At the DFT (PBEsol) level, tantalum niobium nitride (TaNb₅N₆) [P6̄2m] (ε_biax = -0.8% in the (0001) plane) shows a density of states within about 0.4 eV of the Fermi energy of 0.192 states/eV per atom, a strain energy per atom of 3.361 meV atom⁻¹ and an average in-plane normal stress (+ tensile, − compressive) of -6.210 GPa.